DFT results

When K₃SrCaY₃Mn₄O₁₆ (P-1, triclinic) is calculated with r2SCAN, the volume is 12.4 Å³ per atom. We ran r2SCAN on Tl₂SnB₆O₁₂ (R-3, rhombohedral) and found that its calculated band-gap energy is 5.03 eV. When MgPtO₂(OH)₂ (C2/m, monoclinic) is calculated with r2SCAN, the volume is 9.5 Å³ per atom. When LiLaGeS₃ (Pnma, orthorhombic) is calculated with r2SCAN+rVV10, the calculated smallest direct band-gap energy Eg,dir is 1.09 eV.